Relaxed structures from a DFT study of interstitial O near the interface of amorphous SiO2 on amorphous InGaZnO4 (model 2)

They can include metastable forms and reference structures, such as a clean host or a free molecule. Learned potentials proposed many of the starting structures, and made any amorphous part.

A periodic cell (Ga20In20O151Si35Zn20, charge +2), relaxed in r2SCAN:
246
Lattice="11 0 0 0 11 0 0 0 26.7144" pbc="T T T"
O 6.961 1.436 0.146
In 8.338 5.652 0.054
O 3.499 9.1 0.117
Zn 8.997 1.307 0.215
In 0.166 8.99 0.188
O 7.222 3.901 0.556
Zn 10.744 3.588 0.676
O 6.802 6.909 0.794
Zn 5.932 0.153 1.011
O 6.865 9.473 0.959
Ga 2.607 10.582 1.124
Zn 2.734 7.606 1.258
O 9.795 8.031 1.415
Zn 2.36 2.636 1.701
O 3.98 6.244 1.666
O 4.288 0.016 1.847
O 9.508 2.381 1.765
O 1.512 9.248 1.85
O 1 4.117 2.068
O 9.085 5.368 2.06
O 1.679 0.92 2.16
Zn 10.683 6.61 2.392
Zn 10.736 0.939 2.535
In 8.366 9.14 2.49
In 7.887 3.402 2.622
In 5.727 6.604 2.606
O 3.543 3.406 2.922
O 1.506 6.895 2.892
In 2.84 5.306 3.213
O 9.365 10.75 3.165
O 6.536 2.022 3.392
Ga 4.644 10.242 3.526
O 6.758 5.031 3.646
O 7.432 7.581 3.551
Ga 1.671 8.618 3.674
O 3.593 8.746 3.697
O 6.505 10.233 3.789
In 0.126 3.716 3.914
Ga 8.505 5.92 3.863
Zn 4.741 2.452 4.011
O 0.222 1.735 4.323
Zn 1.962 0.872 4.367
O 9.137 4.033 4.367
O 4.454 6.262 4.416
O 10.1 6.669 4.405
O 3.933 0.628 4.52
O 0.991 10.066 4.633
Ga 7.111 0.807 4.654
O 1.6 4.71 5.117
Zn 10.035 10.984 5.064
Zn 6.898 8.641 5.239
Ga 5.725 5.134 5.353
Ga 3.736 7.726 5.47
O 1.807 7.796 5.523
O 8.636 1.301 5.566
O 4.553 3.655 5.607
O 5.048 9.045 5.957
O 8.464 9.524 5.975
Ga 2.773 3.644 6.191
In 0.246 6.374 6.181
O 6.619 6.719 6.152
O 6.18 0.977 6.325
O 2.389 1.807 6.292
In 9.067 3.246 6.408
O 7.054 4.205 6.387
Ga 1.094 9.513 6.48
In 4.271 0.107 6.575
O 10.957 10.995 6.884
O 9.543 5.313 7.032
O 3.967 6.673 7.025
Zn 7.973 0.436 7.35
Ga 7.753 5.789 7.317
O 2.695 9.879 7.283
Ga 0.875 1.486 7.404
Zn 6.182 2.735 7.35
O 10.931 3.06 7.383
O 10.899 8.323 7.431
Zn 5.546 7.721 7.539
Ga 9.074 8.834 7.554
O 2.801 4.13 7.945
O 8.086 2.296 8.113
O 1.064 6.096 8.206
O 8.223 7.397 8.319
Ga 2.973 5.987 8.393
O 4.408 0.644 8.616
O 8.399 10.124 8.731
Zn 0.135 4.442 8.774
Zn 3.335 2.501 8.892
O 5.404 3.076 9.047
O 5.423 8.787 9.038
O 1.657 1.431 9.068
O 7.205 5.236 9.051
Ga 0.668 7.83 9.249
In 3.529 9.73 9.213
O 2.578 7.749 9.545
Ga 8.611 2.712 9.829
O 4.208 5.801 9.8
Ga 8.724 6.179 9.81
Ga 5.67 4.669 9.938
O 0.518 9.595 10.018
Zn 9.822 10.559 10.03
O 9.967 1.5 10.121
O 9.504 4.391 10.138
O 10.317 7.098 10.231
In 6.986 8.928 10.358
In 5.257 1.357 10.486
Ga 0.694 1.971 10.518
O 1.03 3.818 10.77
O 3.65 2.631 10.859
O 7.362 2.161 11.098
Ga 3.709 7.087 11.149
O 3.486 10.608 11.087
O 7.871 7.106 11.172
O 6.088 10.635 11.317
O 8.712 9.733 11.504
Ga 2.715 3.923 11.66
O 5.907 4.744 11.759
In 1.556 10.119 11.755
Zn 10.569 4.666 11.923
O 5.317 7.891 11.857
O 0.897 1.107 12.103
O 2.985 5.687 12.224
In 9.65 7.946 12.255
O 2.708 8.268 12.28
In 7.62 0.397 12.456
Zn 6.934 3.395 12.682
O 10.784 6.303 12.833
In 6.689 6.412 12.79
In 4.373 9.645 12.797
Zn 1.459 7.056 13.188
O 0.299 9.065 13.297
O 2.545 3.437 13.423
O 6.162 1.842 13.462
O 8.086 4.752 13.519
O 10.335 3.472 13.595
O 8.998 0.738 13.837
O 8.16 7.594 13.825
O 2.436 10.488 13.804
In 0.931 2.1 13.907
O 5.616 10.484 14.187
In 3.447 5.082 14.269
O 5.259 6.235 14.4
Si 1.128 9.857 14.491
Si 9.175 4.112 14.57
Si 5.605 1.004 14.75
O 0.165 0.08 14.995
O 2.161 6.515 15.085
Si 9.522 10.996 15.141
O 4.146 1.542 15.222
O 8.96 9.51 15.325
O 8.293 3.04 15.413
Si 8.16 8.12 15.357
O 4.013 8.254 15.606
O 1.633 2.475 15.743
O 9.853 5.028 15.743
Si 5.285 7.25 15.702
O 6.592 8.155 15.79
O 1.416 8.919 15.763
O 6.595 1.168 16.033
Si 3.161 2.418 16.139
O 3.87 3.993 16.146
Si 2.512 7.779 16.062
O 9.188 0.804 16.489
Si 7.982 1.874 16.482
O 8.864 7.249 16.501
O 5.072 6.237 16.948
Si 9.394 5.845 17.071
Si 4.637 4.758 17.421
O 2.546 7.543 17.645
O 3.176 1.968 17.678
O 5.906 3.904 17.848
O 8.229 5.082 17.898
O 7.97 2.436 17.992
O 10.555 6.171 18.151
O 0.736 0.809 18.376
Si 7.39 3.844 18.497
O 3.618 4.842 18.646
Si 2.007 1.793 18.774
O 1.372 3.202 19.249
Si 2.557 7.931 19.216
O 9.844 9.801 19.197
Si 10.821 0.085 19.51
O 2.961 9.466 19.51
Si 10.833 6.555 19.706
O 1.105 7.54 19.79
O 2.852 1.098 19.975
O 3.628 7.049 20.027
O 7.349 3.86 20.11
Si 3.771 5.456 20.144
O 9.873 1.152 20.309
O 9.648 7.446 20.402
O 0.093 5.159 20.516
Si 9.248 9.011 20.52
Si 2.493 10.631 20.539
Si 1.232 4.002 20.648
O 0.893 10.539 20.611
O 5.228 5.231 20.736
O 7.638 9.093 20.822
O 2.627 4.744 21.029
Si 6.466 4.425 21.339
Si 9.355 0.606 21.749
O 0.968 2.869 21.782
O 9.736 9.977 21.801
O 7.731 0.567 21.873
Si 7.131 10.05 22.049
O 3.054 10.547 22.034
O 5.537 9.982 22.099
O 5.862 3.225 22.24
O 7.335 5.441 22.226
O 10.019 1.511 22.913
Si 4.346 10.641 22.967
Si 0.444 2.257 23.167
O 8.853 7.334 23.335
O 4.834 1.111 23.419
O 9.608 4.925 23.414
Si 8.248 5.805 23.487
Si 5.288 2.638 23.605
O 7.611 9.621 23.568
O 1.331 1.197 24.05
O 3.946 3.402 24.178
O 0.49 3.472 24.233
Si 8.63 8.61 24.25
O 0.908 6.032 24.307
O 3.962 9.864 24.323
Si 10.778 4.876 24.502
O 10.168 9.276 24.652
O 6.441 2.825 24.753
O 3.228 7.341 24.828
O 7.517 5.632 24.89
O 9.812 10.605 25.111
Si 2.055 6.378 25.396
Si 4.023 8.659 25.37
O 5.592 8.297 25.544
Si 1.189 1.292 25.673
Si 3.452 3.535 25.705
O 8.157 8.194 25.74
O 2.712 4.958 25.935
O 10.221 4.915 26.05
O 2.4 2.35 26.249
O 10.824 1.918 26.277
O 1.491 10.818 26.307
Si 6.33 2.888 26.369
O 9.551 10.449 26.534
O 1.312 7.19 26.602
Si 6.781 8.248 26.598
O 4.741 3.197 26.674

A periodic cell (Ga20In20O151Si35Zn20), relaxed in r2SCAN:
246
Lattice="11 0 0 0 11 0 0 0 26.7144" pbc="T T T"
In 8.271 5.64 0.016
Zn 8.93 1.084 0.115
O 6.917 1.365 0.063
O 3.521 9.003 0.116
In 10.986 9.11 0.124
O 7.108 3.89 0.512
Zn 10.582 3.374 0.57
O 6.668 6.837 0.705
O 6.817 9.389 0.929
Ga 2.666 10.469 1.047
O 9.607 10.514 0.967
Zn 5.996 0.104 1.072
Zn 2.687 7.581 1.295
O 9.882 7.802 1.36
Zn 2.299 2.897 1.529
O 0.842 1.442 1.644
O 9.304 2.378 1.673
Zn 10.978 6.254 1.73
O 3.973 6.262 1.754
O 1.474 9.239 1.812
O 4.326 10.89 1.814
O 0.779 4.314 1.892
O 9.004 5.332 2.013
O 2.117 0.928 2.217
In 8.542 9.147 2.28
Zn 10.208 0.801 2.533
In 7.82 3.487 2.604
In 5.762 6.684 2.603
O 1.438 6.849 2.947
O 3.33 3.421 2.998
O 6.52 2.02 3.356
In 2.882 5.395 3.362
O 7.484 7.657 3.447
Ga 4.544 10.234 3.533
Ga 1.535 8.586 3.646
O 8.871 10.787 3.571
O 6.775 5.104 3.655
In 0.139 3.63 3.77
Ga 8.622 6.04 3.761
O 3.457 8.773 3.772
O 6.344 10.192 3.812
Zn 4.703 2.438 3.942
O 0.147 1.662 4.262
Zn 1.887 0.846 4.363
O 9.209 4.106 4.354
O 3.849 0.65 4.502
Ga 7.274 0.706 4.471
O 4.484 6.346 4.465
O 9.95 6.887 4.643
O 0.864 10.031 4.628
O 1.539 4.678 5.1
Zn 6.914 8.685 5.136
Zn 10.034 0.063 5.184
Ga 5.761 5.169 5.327
O 4.537 3.701 5.519
Ga 3.688 7.788 5.503
O 8.614 1.383 5.616
O 1.755 7.794 5.571
O 5.035 9.054 5.991
Ga 2.767 3.639 6.14
O 8.319 9.613 6.128
O 6.178 0.989 6.248
In 0.205 6.36 6.169
O 6.643 6.758 6.159
O 2.356 1.819 6.287
In 9.058 3.277 6.375
O 7.046 4.233 6.4
In 4.303 0.102 6.524
Ga 1.067 9.483 6.476
O 10.971 10.985 6.945
O 3.943 6.725 7.055
O 9.537 5.286 7.198
Zn 7.879 0.409 7.297
Zn 6.192 2.701 7.289
Ga 7.734 5.806 7.333
O 2.679 9.901 7.255
Ga 0.88 1.495 7.423
O 10.897 3.035 7.408
Zn 5.563 7.759 7.506
O 10.861 8.34 7.489
Ga 9.043 8.848 7.601
O 2.83 4.127 7.897
O 8.068 2.284 8.12
O 1.054 6.095 8.206
Ga 2.956 5.966 8.374
O 8.195 7.415 8.378
O 4.413 0.625 8.592
Zn 10.971 4.508 8.682
O 8.361 10.139 8.805
Zn 3.34 2.51 8.865
O 5.407 3.063 9.005
O 1.666 1.44 9.09
O 7.174 5.252 9.074
O 5.403 8.74 9.074
Ga 0.65 7.819 9.248
In 3.526 9.718 9.169
O 2.562 7.756 9.561
Ga 8.596 2.7 9.812
O 4.153 5.754 9.818
Ga 8.703 6.172 9.824
Ga 5.64 4.647 9.923
Zn 9.827 10.577 10.035
O 0.491 9.577 10.052
O 9.958 1.51 10.173
O 9.476 4.383 10.171
O 10.321 7.06 10.256
In 7.033 8.948 10.301
In 5.267 1.337 10.433
Ga 0.69 1.996 10.521
O 3.687 2.645 10.842
O 1.037 3.814 10.836
O 7.347 2.15 11.096
Ga 3.695 7.087 11.132
O 3.491 10.597 11.059
O 7.874 7.123 11.188
O 6.093 10.622 11.319
O 8.728 9.736 11.535
Ga 2.736 3.918 11.655
In 1.57 10.116 11.745
O 5.893 4.737 11.755
Zn 10.575 4.68 11.913
O 5.299 7.86 11.873
O 0.912 1.101 12.099
O 2.977 5.688 12.238
In 9.658 7.944 12.256
O 2.707 8.269 12.284
In 7.639 0.399 12.438
Zn 6.921 3.386 12.665
In 6.685 6.41 12.773
In 4.403 9.645 12.752
O 10.775 6.298 12.866
Zn 1.465 7.042 13.165
O 0.305 9.061 13.305
O 2.604 3.41 13.426
O 6.189 1.827 13.481
O 8.081 4.734 13.521
O 10.345 3.465 13.603
O 9.005 0.731 13.843
O 8.163 7.573 13.838
O 2.448 10.491 13.801
In 0.954 2.103 13.885
O 5.61 10.463 14.194
In 3.475 5.073 14.254
O 5.288 6.21 14.418
Si 1.145 9.851 14.485
Si 9.175 4.097 14.566
Si 5.619 0.982 14.752
O 0.179 0.065 15.005
O 2.175 6.495 15.067
Si 9.537 10.985 15.139
O 4.162 1.528 15.224
O 8.964 9.502 15.33
O 8.298 3.026 15.416
Si 8.174 8.107 15.363
O 4.035 8.226 15.624
O 1.639 2.464 15.732
O 9.85 5.014 15.745
Si 5.308 7.226 15.717
O 6.612 8.134 15.82
O 1.446 8.909 15.757
O 6.605 1.143 16.044
Si 2.525 7.753 16.045
Si 3.167 2.403 16.128
O 3.878 3.976 16.146
O 9.2 0.79 16.491
Si 7.993 1.856 16.48
O 8.896 7.248 16.509
O 5.099 6.209 16.963
Si 9.395 5.831 17.073
Si 4.646 4.731 17.421
O 2.54 7.473 17.621
O 3.177 1.932 17.662
O 5.906 3.865 17.855
O 8.207 5.077 17.876
O 7.987 2.425 17.989
O 10.548 6.128 18.169
O 0.755 0.756 18.404
Si 7.396 3.829 18.495
O 3.621 4.817 18.64
Si 2.028 1.746 18.776
Si 2.567 7.89 19.183
O 1.407 3.159 19.252
O 9.879 9.739 19.264
O 2.978 9.431 19.42
Si 10.86 0.026 19.56
Si 10.856 6.512 19.721
O 1.124 7.504 19.773
O 2.904 1.053 19.957
O 3.639 7.025 20.01
O 7.378 3.855 20.103
Si 3.793 5.432 20.137
O 9.92 1.105 20.345
O 0.136 5.114 20.514
O 9.695 7.392 20.452
Si 2.566 10.574 20.504
Si 9.307 8.959 20.616
O 0.969 10.49 20.628
Si 1.27 3.955 20.656
O 5.262 5.228 20.695
O 2.664 4.707 21.029
O 7.718 9.013 20.988
Si 6.501 4.44 21.334
Si 9.401 0.568 21.794
O 1.007 2.818 21.775
O 9.839 9.957 21.842
O 7.78 0.503 21.917
O 3.221 10.415 21.942
O 5.876 3.239 22.214
O 7.363 5.48 22.185
O 5.678 9.822 22.346
Si 7.268 9.972 22.251
O 10.039 1.512 22.932
Si 4.411 10.567 22.998
Si 0.47 2.242 23.179
O 4.865 1.077 23.323
O 9.606 4.941 23.385
O 8.853 7.368 23.377
Si 8.257 5.854 23.475
Si 5.289 2.606 23.558
O 7.876 9.691 23.738
O 1.372 1.185 24.035
O 3.914 3.328 24.105
O 0.509 3.489 24.196
O 0.892 6.016 24.336
Si 8.901 8.618 24.412
O 3.887 9.886 24.358
Si 10.755 4.868 24.494
O 6.415 2.8 24.715
O 7.486 5.587 24.839
O 3.167 7.334 24.822
O 10.332 9.132 24.879
Si 4.008 8.624 25.346
Si 2.036 6.341 25.433
O 5.59 8.293 25.433
Si 3.42 3.48 25.631
Si 1.128 1.244 25.66
O 8.174 8.1 25.8
O 2.778 4.934 25.886
O 10.639 1.776 26.024
O 10.174 4.855 26.032
O 2.277 2.403 26.206
Si 6.292 2.826 26.334
O 1.538 10.813 26.291
Si 6.742 8.198 26.541
O 4.676 3.068 26.61
O 1.301 7.025 26.708

A periodic cell (Ga20In20O151Si35Zn20), relaxed in r2SCAN:
246
Lattice="11 0 0 0 11 0 0 0 26.7144" pbc="T T T"
In 8.384 5.798 0.065
In 0.007 9.097 0.075
Zn 9.047 1.227 0.223
O 6.993 1.477 0.172
O 3.561 9.143 0.197
O 7.27 3.965 0.516
Zn 10.736 3.606 0.645
O 6.688 6.924 0.737
O 6.868 9.52 0.897
Zn 5.925 0.189 1.014
O 9.769 10.62 0.993
Ga 2.555 10.601 1.129
Zn 2.699 7.652 1.29
O 9.765 7.889 1.327
Zn 2.38 2.622 1.726
O 3.961 6.293 1.702
O 4.248 0.12 1.818
O 9.555 2.471 1.797
O 1.456 9.256 1.835
O 1.034 4.145 2.043
O 9.072 5.381 2.08
O 1.639 0.928 2.174
In 8.52 9.284 2.288
Zn 10.712 6.601 2.357
Zn 10.575 0.79 2.453
In 7.892 3.475 2.583
In 5.725 6.698 2.603
O 3.554 3.389 2.97
O 1.489 6.894 2.954
In 2.832 5.297 3.196
O 6.605 2.042 3.371
O 7.472 7.681 3.457
Ga 4.564 10.307 3.478
O 8.941 10.875 3.548
O 6.75 5.103 3.641
Ga 1.625 8.645 3.653
O 3.535 8.799 3.716
In 0.06 3.655 3.808
Ga 8.491 6.023 3.831
O 6.368 10.228 3.756
Zn 4.818 2.434 4.024
Zn 1.919 0.883 4.282
O 0.158 1.684 4.261
Ga 7.358 0.709 4.441
O 9.14 4.112 4.401
O 4.436 6.297 4.425
O 10.067 6.771 4.427
O 3.861 0.668 4.506
O 0.916 10.065 4.633
O 1.54 4.684 5.087
Zn 6.881 8.716 5.115
Zn 10.088 0.137 5.158
Ga 5.726 5.173 5.329
Ga 3.712 7.752 5.463
O 4.564 3.677 5.606
O 1.787 7.82 5.552
O 8.63 1.381 5.66
O 5.031 9.045 5.971
Ga 2.761 3.655 6.138
In 0.241 6.37 6.122
O 6.646 6.763 6.122
O 8.304 9.602 6.1
O 6.175 0.993 6.231
O 2.352 1.837 6.281
In 9.027 3.283 6.414
O 7.037 4.254 6.404
In 4.303 0.1 6.518
Ga 1.08 9.514 6.474
O 10.972 0 6.943
O 3.967 6.705 7.036
O 9.544 5.341 7.126
Zn 7.858 0.42 7.294
Zn 6.143 2.718 7.256
Ga 7.728 5.824 7.32
O 2.686 9.911 7.264
Ga 0.881 1.515 7.412
O 10.879 3.049 7.416
O 10.856 8.344 7.44
Zn 5.568 7.769 7.49
Ga 9.037 8.865 7.578
O 2.797 4.141 7.901
O 8.032 2.3 8.133
O 1.055 6.119 8.177
Ga 2.96 5.98 8.365
O 8.19 7.43 8.362
O 4.421 0.626 8.589
Zn 10.992 4.529 8.67
O 8.357 10.15 8.787
Zn 3.333 2.523 8.859
O 5.39 3.079 8.992
O 1.663 1.45 9.081
O 7.175 5.267 9.061
O 5.407 8.738 9.064
Ga 0.645 7.828 9.22
In 3.535 9.72 9.169
O 2.559 7.757 9.549
Ga 8.588 2.708 9.815
O 4.148 5.762 9.816
Ga 8.7 6.184 9.813
Ga 5.639 4.659 9.907
O 0.481 9.583 10.023
Zn 9.818 10.589 10.024
O 9.478 4.394 10.148
O 9.952 1.521 10.165
O 10.318 7.072 10.234
In 7.034 8.958 10.29
In 5.272 1.349 10.418
Ga 0.687 2 10.511
O 3.682 2.639 10.84
O 1.038 3.818 10.831
O 7.338 2.15 11.101
Ga 3.687 7.083 11.136
O 3.479 10.589 11.057
O 7.868 7.129 11.178
O 6.079 10.624 11.312
O 8.72 9.742 11.523
Ga 2.737 3.915 11.654
O 5.892 4.739 11.738
In 1.556 10.108 11.726
Zn 10.569 4.675 11.9
O 5.287 7.86 11.881
O 0.903 1.095 12.084
O 2.977 5.68 12.248
In 9.652 7.946 12.242
O 2.69 8.263 12.278
In 7.612 0.395 12.447
Zn 6.893 3.382 12.665
O 10.767 6.296 12.848
In 6.677 6.407 12.763
In 4.386 9.646 12.754
Zn 1.462 7.021 13.159
O 0.292 9.064 13.285
O 2.605 3.393 13.423
O 6.153 1.837 13.496
O 8.07 4.718 13.508
O 10.334 3.442 13.574
O 8.985 0.714 13.843
O 8.16 7.561 13.826
O 2.435 10.494 13.789
In 0.952 2.088 13.873
O 5.593 10.471 14.197
In 3.462 5.047 14.274
O 5.285 6.176 14.416
Si 9.169 4.075 14.542
Si 1.134 9.846 14.468
Si 5.596 0.985 14.771
O 0.166 0.055 14.996
O 2.167 6.48 15.073
Si 9.525 10.968 15.136
O 4.143 1.516 15.281
O 8.961 9.481 15.327
O 8.301 3.011 15.412
Si 8.172 8.086 15.354
O 4.032 8.216 15.583
O 1.611 2.462 15.727
O 9.857 4.998 15.704
Si 5.299 7.209 15.701
O 1.439 8.899 15.734
O 6.608 8.11 15.809
Si 2.526 7.751 16.03
O 6.598 1.141 16.051
Si 3.125 2.382 16.172
O 3.833 3.959 16.196
O 9.191 0.77 16.487
Si 7.992 1.845 16.481
O 8.894 7.222 16.497
Si 9.425 5.807 17.04
O 5.065 6.209 16.956
Si 4.658 4.722 17.429
O 2.564 7.508 17.613
O 3.078 1.885 17.699
O 5.954 3.871 17.776
O 8.269 5.056 17.889
O 8.004 2.41 17.994
O 10.626 6.1 18.086
O 0.615 0.819 18.528
Si 7.414 3.823 18.481
O 3.71 4.79 18.707
Si 1.942 1.756 18.839
Si 2.571 7.918 19.177
O 1.407 3.209 19.291
O 9.723 9.815 19.296
O 2.999 9.451 19.452
Si 10.864 6.521 19.639
Si 10.785 0.014 19.683
O 1.106 7.543 19.729
O 2.789 1.051 20.028
O 3.642 7.049 19.997
O 7.328 3.856 20.084
Si 3.842 5.471 20.18
O 9.613 7.34 20.275
O 0.148 5.172 20.498
Si 2.506 10.55 20.55
Si 9.172 8.867 20.55
O 0.919 10.341 20.627
O 9.977 1.052 20.664
Si 1.29 4.034 20.677
O 5.3 5.32 20.795
O 7.582 8.871 20.943
O 2.688 4.77 21.056
Si 6.527 4.45 21.361
O 7.691 0.335 21.843
O 1.009 2.946 21.835
O 9.746 9.71 21.849
Si 9.312 0.303 21.941
O 3.122 10.444 22.013
O 5.877 3.269 22.243
O 7.489 5.396 22.212
Si 7.129 9.831 22.207
O 5.542 9.762 22.338
Si 4.354 10.617 23.02
O 4.874 1.118 23.27
O 9.908 2.232 23.285
Si 0.552 2.542 23.312
O 9.863 0.758 23.422
O 9.758 4.941 23.443
O 8.911 7.314 23.387
Si 8.358 5.787 23.512
Si 5.303 2.632 23.594
O 7.764 9.56 23.684
O 1.366 1.351 24.056
O 3.955 3.369 24.177
O 0.83 3.756 24.327
O 0.949 6.256 24.321
Si 8.88 8.593 24.378
O 3.881 10.04 24.442
Si 10.898 5.049 24.563
O 6.449 2.779 24.742
O 3.273 7.465 24.831
O 7.599 5.532 24.884
O 10.277 9.178 24.857
Si 2.11 6.506 25.423
Si 4.034 8.772 25.42
O 5.615 8.436 25.471
Si 1.219 1.36 25.689
Si 3.479 3.604 25.707
O 8.174 8.085 25.789
O 2.806 5.066 25.885
O 10.299 5.032 26.089
O 10.806 1.957 26.201
O 2.407 2.446 26.286
O 1.541 10.895 26.279
Si 6.378 2.929 26.362
O 1.361 7.252 26.643
Si 6.766 8.278 26.562
O 4.784 3.265 26.655

A periodic cell (Ga20In20O151Si35Zn20), relaxed in r2SCAN:
246
Lattice="11 0 0 0 11 0 0 0 26.7144" pbc="T T T"
In 8.394 5.768 0.086
In 10.951 9.029 0.074
O 3.54 9.041 0.164
Zn 8.791 1.078 0.275
O 6.822 1.447 0.252
O 7.308 3.925 0.546
Zn 10.641 3.63 0.742
O 6.712 6.892 0.745
O 6.795 9.469 0.891
Zn 5.793 0.088 0.976
O 9.727 10.546 1.017
Ga 2.521 10.499 1.125
Zn 2.648 7.551 1.236
O 9.705 7.805 1.31
O 3.95 6.238 1.695
O 4.173 0.023 1.85
O 9.513 2.383 1.781
Zn 2.348 2.547 1.752
O 1.413 9.165 1.812
O 1.602 0.851 2.142
O 1.03 4.074 2.077
O 9.103 5.307 2.096
In 8.472 9.234 2.289
Zn 10.548 0.75 2.423
Zn 10.694 6.576 2.376
In 7.893 3.413 2.611
In 5.717 6.649 2.593
O 1.482 6.832 2.946
O 3.543 3.323 2.973
In 2.835 5.24 3.198
O 6.599 2.01 3.422
O 7.463 7.63 3.461
Ga 4.549 10.242 3.51
O 6.753 5.061 3.645
Ga 1.613 8.582 3.647
O 8.918 10.823 3.56
O 3.514 8.737 3.719
Ga 8.491 5.971 3.839
O 6.354 10.178 3.763
In 0.076 3.617 3.865
Zn 4.809 2.389 4.043
Zn 1.909 0.82 4.261
O 0.162 1.633 4.252
O 9.143 4.065 4.42
O 4.434 6.249 4.422
O 10.06 6.733 4.437
O 3.844 0.621 4.514
Ga 7.351 0.657 4.46
O 0.911 10.011 4.622
O 1.549 4.652 5.108
Zn 6.874 8.668 5.123
Zn 10.084 0.102 5.15
Ga 5.727 5.137 5.336
Ga 3.703 7.705 5.462
O 4.562 3.642 5.616
O 1.776 7.775 5.555
O 8.629 1.34 5.674
O 5.013 9.01 5.963
In 0.232 6.34 6.143
O 6.639 6.728 6.133
O 8.29 9.562 6.109
O 6.168 0.953 6.248
Ga 2.765 3.62 6.16
O 2.358 1.803 6.3
In 9.022 3.244 6.433
O 7.035 4.222 6.416
In 4.288 0.076 6.532
Ga 1.08 9.479 6.47
O 10.977 10.969 6.934
O 3.964 6.668 7.036
O 9.543 5.307 7.134
Zn 7.855 0.385 7.306
Zn 6.14 2.684 7.27
Ga 7.726 5.793 7.332
O 2.679 9.88 7.275
Ga 0.882 1.48 7.424
O 10.885 3.02 7.422
O 10.857 8.317 7.449
Zn 5.555 7.747 7.493
Ga 9.036 8.835 7.585
O 2.794 4.114 7.921
O 8.032 2.27 8.146
O 1.058 6.095 8.194
Ga 2.962 5.955 8.376
O 8.193 7.398 8.366
O 4.411 0.616 8.599
Zn 0.007 4.496 8.685
O 8.366 10.122 8.795
Zn 3.33 2.495 8.876
O 5.394 3.062 9.006
O 1.656 1.424 9.098
O 7.186 5.235 9.076
O 5.41 8.735 9.056
Ga 0.652 7.812 9.232
In 3.531 9.709 9.183
O 2.565 7.741 9.555
Ga 8.595 2.697 9.822
O 4.163 5.754 9.818
Ga 8.708 6.167 9.821
Ga 5.646 4.641 9.924
O 0.494 9.569 10.038
Zn 9.826 10.57 10.027
O 9.954 1.503 10.18
O 9.49 4.379 10.157
O 10.322 7.062 10.244
In 7.029 8.943 10.301
In 5.278 1.341 10.43
Ga 0.687 1.986 10.529
O 1.041 3.807 10.836
O 3.683 2.628 10.854
O 7.348 2.151 11.107
Ga 3.695 7.078 11.136
O 3.488 10.585 11.068
O 7.876 7.118 11.183
O 6.094 10.621 11.312
O 8.728 9.733 11.529
Ga 2.74 3.909 11.662
In 1.564 10.108 11.743
O 5.901 4.735 11.756
Zn 10.581 4.672 11.915
O 5.3 7.863 11.869
O 0.912 1.095 12.108
O 2.982 5.679 12.242
In 9.659 7.942 12.25
O 2.704 8.26 12.285
In 7.635 0.393 12.444
Zn 6.927 3.388 12.674
In 6.687 6.411 12.773
In 4.398 9.642 12.762
O 10.778 6.296 12.858
Zn 1.467 7.036 13.176
O 0.304 9.06 13.303
O 2.604 3.408 13.434
O 6.195 1.831 13.487
O 8.088 4.735 13.525
O 10.35 3.461 13.606
O 9.001 0.728 13.847
O 8.165 7.579 13.832
O 2.45 10.483 13.803
In 0.96 2.098 13.897
O 5.624 10.466 14.189
In 3.475 5.072 14.264
O 5.287 6.216 14.413
Si 1.144 9.848 14.487
Si 9.184 4.098 14.57
Si 5.628 0.983 14.757
O 0.18 0.066 15.003
O 2.178 6.494 15.084
Si 9.537 10.986 15.144
O 4.168 1.522 15.225
O 8.97 9.5 15.335
O 8.308 3.032 15.429
Si 8.173 8.109 15.359
O 4.032 8.233 15.615
O 1.655 2.466 15.741
O 9.867 5.019 15.741
Si 5.306 7.234 15.71
O 6.608 8.146 15.808
O 1.439 8.905 15.758
O 6.612 1.148 16.05
Si 3.184 2.403 16.135
O 3.903 3.974 16.149
Si 2.528 7.759 16.056
O 9.205 0.792 16.495
Si 7.998 1.861 16.493
O 8.88 7.238 16.504
O 5.099 6.219 16.958
Si 9.418 5.837 17.071
Si 4.667 4.737 17.425
O 2.559 7.507 17.636
O 3.203 1.937 17.668
O 5.941 3.895 17.86
O 8.261 5.07 17.903
O 7.992 2.425 18.004
O 10.587 6.168 18.141
O 0.789 0.746 18.38
Si 7.424 3.837 18.517
O 3.644 4.813 18.645
Si 2.046 1.747 18.776
O 1.413 3.158 19.245
Si 2.595 7.897 19.207
O 9.9 9.73 19.224
Si 10.878 0.019 19.526
O 3.011 9.433 19.475
Si 10.87 6.527 19.706
O 1.152 7.501 19.794
O 2.916 1.062 19.964
O 3.679 7.021 20.006
O 7.398 3.873 20.126
Si 3.807 5.426 20.145
O 9.921 1.102 20.28
O 9.694 7.399 20.421
O 0.122 5.117 20.483
Si 2.573 10.591 20.533
Si 1.264 3.969 20.641
Si 9.3 8.965 20.576
O 0.974 10.5 20.617
O 5.257 5.184 20.737
O 7.706 9.031 20.94
O 2.65 4.731 21.018
Si 6.518 4.427 21.372
Si 9.403 0.576 21.735
O 1.004 2.853 21.775
O 9.831 9.963 21.798
O 7.782 0.523 21.855
O 3.2 10.476 21.989
O 7.342 5.474 22.25
Si 7.258 10.001 22.199
O 5.944 3.206 22.259
O 5.664 9.887 22.311
O 10.058 1.512 22.856
Si 4.415 10.612 23.025
Si 0.451 2.264 23.168
O 4.862 1.114 23.402
O 9.598 4.944 23.424
O 8.826 7.377 23.369
Si 8.254 5.859 23.526
Si 5.352 2.628 23.626
O 7.862 9.713 23.685
O 1.408 1.216 23.99
O 4.024 3.43 24.169
O 0.504 3.482 24.215
O 0.901 6.018 24.28
Si 8.881 8.647 24.373
O 3.912 9.918 24.386
Si 10.769 4.872 24.509
O 6.486 2.778 24.785
O 3.184 7.368 24.8
O 10.325 9.128 24.835
O 7.531 5.63 24.925
Si 2.019 6.396 25.385
Si 3.997 8.655 25.381
O 5.575 8.29 25.451
Si 1.422 1.26 25.605
O 9.881 1.726 25.561
Si 3.526 3.597 25.698
O 8.16 8.177 25.782
O 2.716 4.974 25.897
O 10.237 4.919 26.063
O 2.568 2.321 26.213
O 1.604 10.798 26.228
O 0.118 1.99 26.341
Si 6.37 2.931 26.401
Si 6.738 8.232 26.54
O 1.281 7.161 26.602
O 4.808 3.362 26.68
